Simulation summary

With r2SCAN meta-GGA, we obtain for the Si vacancy in the core of the Si-core 30° partial of Shockley type on the basal plane of SiC (silicon carbide) (space group P6₃mc) (4H polytype, Burgers vector 1/3⟨1-100⟩, line along ⟨11-20⟩, glide plane (0001), core structure: glide set, with its core atoms paired along the line, one defect per 12.3 Å of line) (remark: not checked against measurements; a neighbour fills the vacancy at the core or in the bulk) a Fermi level above the bulk VBM at which the defect in the bulk changes between charge states -1 and -2 of 2.01 eV and a Fermi level above the bulk VBM at which the defect in the bulk changes between charge states -2 and -3 of 2.33 eV.